Simulation summary

- ScSn$_{2}$TaO$_{6}$ [Amm2]: r2SCAN average volume per atom 13.9 Å3/atom
- Sc3RuAg2 [P4/mmm], +2% uniaxial strain along [001]: HSE06 (remark: without LO-TO splitting) ω$_{max}$(Γ) 300 cm⁻¹